| Compound | Symmetry | Method | Formation enthalpy [eV per atom] |
|---|---|---|---|
| BiAl(BO3)2 | R-3 | r²SCANh | -2.49 |